First-principles data

With r2SCAN+rVV10, we obtain for polar o-HfO2 (110) (bulk Pmn2_1, free-standing slab, 5 cation layers) (indexed on a 3.4 × 5.1 × 3.8 Å cell, at -1.5% biaxial strain, bare) (remark: this method missed its lab check) a change from the bulk in the spacing between cation layers 1 and 2 (counted from the surface, mean of both faces) of -1.3 % and a change from the bulk in the spacing between cation layers 2 and 3 (counted from the surface, mean of both faces) of 0.0 %.
Calculations on a free-standing (111) film of 5 cation layers cut from monoclinic (P21/c) Hf0.5Zr0.5O2 (Hf and Zr in alternate planes, 1×2 cell, bare) with r2SCAN+rVV10 (remark: this method missed its lab check) yield a change from the bulk in the spacing between cation layers 1 and 2 (counted from the surface, mean of both faces) of -0.2 % and a change from the bulk in the spacing between cation layers 2 and 3 (counted from the surface, mean of both faces) of 0.2 %.
With r2SCAN+rVV10, we obtain for a free-standing (011) film of 12 cation layers cut from antipolar orthorhombic (Pbca) ZrO2 (indexed on a 10.1 × 5.3 × 5.1 Å cell, bare) (remark: this method missed its lab check) a change from the bulk in the spacing between cation layers 1 and 2 (counted from the surface, mean of both faces) of -10.1 %, a change from the bulk in the spacing between cation layers 2 and 3 (counted from the surface, mean of both faces) of 3.2 %, a change from the bulk in the spacing between cation layers 3 and 4 (counted from the surface, mean of both faces) of 0.0 %, a change from the bulk in the spacing between cation layers 4 and 5 (counted from the surface, mean of both faces) of 0.1 %, a change from the bulk in the spacing between cation layers 5 and 6 (counted from the surface, mean of both faces) of -0.3 % and a change from the bulk in the spacing between cation layers 6 and 7 (counted from the surface, mean of both faces) of 0.2 %.
With r2SCAN+rVV10, we obtain for a freestanding (11-20)-oriented α-Al2O3 (corundum structure, R-3c) film 6 cation layers thick (indexed on a 4.8 × 4.8 × 13.0 Å cell, with 1 NH3 taken up on each face per 36 Å² cell) (remark: not checked against measurements) a change from the bulk in the spacing between cation layers 1 and 2 (counted from the surface, mean of both faces) of 0.1 %, a change from the bulk in the spacing between cation layers 2 and 3 (counted from the surface, mean of both faces) of 0.3 % and a change from the bulk in the spacing between cation layers 3 and 4 (counted from the surface, mean of both faces) of 0.0 %.
Calculations on a free-standing rutile (P42/mnm) GeO2(101) slab with 2 cation layers (bare) with r2SCAN+rVV10 (remark: this method missed its lab check; the film left that phase as it relaxed, and what it became depends on the search) yield a change from the bulk in the spacing between cation layers 1 and 2 (counted from the surface, mean of both faces) of -10.8 %.